DFT results

r2SCAN+D3(BJ) gives trigonal Sn3S2Se4 (P3m1) (+1.5% uniaxial strain along [1-100], other dimensions held) an electron effective mass of 0.37 m_e. r²SCAN predicts that CsCl-type nickel monoaluminide has a formation energy of -0.70 eV/atom. In the lab, it shows a formation enthalpy of -118 kJ/mol (ordered).